Simulation summary

[r²SCAN] TiTa2NbAl12 (Pmmm), neutral Al vacancy (site 5 of 6), 32-atom host supercell, chemical potentials taken from the elemental phases: formation energy E_f = 2.43 eV